According to PET-OMat-S (machine-learned potential), Ge$_3$C in Imm2, orthorhombic has a Debye temperature derived from elastic moduli of 271.9 K.
At the LDA level, Ba$_2$SeH$_2$ in P$\bar{3}$m1, trigonal shows a Debye temperature derived from elastic moduli of 231.2 K.
At the LDA level, ordered Rb$_{0.5}$Cs$_{0.5}$ScSe$_2$ in P$\bar{6}$m2, hexagonal shows a Debye temperature derived from elastic moduli of 269.1 K.
According to GGA-PBEsol, Al$_2$BiPTe$_4$ in P2/m, monoclinic has a Debye temperature derived from elastic moduli of 191.2 K.
At the WC level, ordered MgSi$_{0.5}$Ge$_{0.5}$As$_2$ in I$\bar{4}$, tetragonal shows a Debye temperature derived from elastic moduli of 296.5 K.
According to GGA-PBEsol, Cu2NiSiO4 in P2/m has a Debye temperature derived from elastic moduli of 554.8 K.
At the HSE06 level, CaMgTi$_4$O$_8$ in Amm2, orthorhombic shows a Debye temperature derived from elastic moduli of 663.8 K.
According to GGA-PBEsol, InBPAs in P3m1 has a Debye temperature derived from elastic moduli of 374.4 K.
According to GGA-PBEsol, Ti$_2$Sn$_3$C$_5$ in R3m, rhombohedral has a Debye temperature derived from elastic moduli of 455.8 K.
At the GGA-PBEsol level, CaLaS$_2$ in P4/mmm, tetragonal shows a Debye temperature derived from elastic moduli of 370.5 K.
According to HSE06, MoIr$_2$Zn in P4/mmm, tetragonal has a Debye temperature derived from elastic moduli of 415.4 K.
At the GGA-PBEsol level, ZrMgSi in P$\bar{6}$m2, hexagonal shows a Debye temperature derived from elastic moduli of 398.2 K.
At the GGA-PBEsol level, ordered Hf$_{0.5}$Ti$_{0.5}$Ge$_2$ in Amm2, orthorhombic shows a Debye temperature derived from elastic moduli of 387.8 K.
According to PET-OMAD-S (machine-learned potential), Sr2Al2Si2P5N in P1 has a Debye temperature derived from elastic moduli of 398.1 K.
At the GGA-PBEsol level, CaCd2Ga2N4 in Cm shows a Debye temperature derived from elastic moduli of 402.0 K.
At the GGA-PBEsol level, ordered AgGaSe$_{0.5}$Te$_{1.5}$ in C2, monoclinic shows a Debye temperature derived from elastic moduli of 191.2 K.